First-principles data

B2GP-PLYP-D3(BJ)//ωB97X-D3(BJ) run on gaseous MoBr(CO), name: bromo(carbonyl)molybdenum (remark: not checked against measurements) finished: vertical ionization energy = 8.32 eV, adiabatic ionization energy = 7.90 eV, adiabatic electron affinity = 1.40 eV, anion vertical detachment energy = 1.70 eV
r²SCAN run on t-ZrO₂, Zr-site Cu (remark: this charge state isn't settled) finished: distance from the Cu atom to its nearest neighbour, O (charge +7) = 1.80 Å, displacement of the Cu atom from the lattice site (charge +7) = 0.96 Å, distance from the Cu atom to its nearest neighbour, O (charge +6) = 1.81 Å, displacement of the Cu atom from the lattice site (charge +6) = 0.87 Å
RPBE//rev-vdW-DF2 run on RuH(PF₂)₂(PF₃)* fragmentation step giving RuH(PF₂)₂* + PF₃* on an Ru(0001) slab (remark: only an estimate, as no saddle converged) finished: activation barrier from the adsorbed reactant = 1.58 eV
DD-PBE0 on HSE06 geometries run on 4H-SiC (space group P6₃mc), complex formed by the H interstitial and a C vacancy, 4H polytype, charge 0, spin 1/2, on the quasi-cubic site of C, about Cs symmetry, nucleus: Si with 4 C at 1.88 to 1.90 Å, 3.14 Å from the atom with the most spin finished: net spin on the atom (in its Voronoi cell) = 0.006 electrons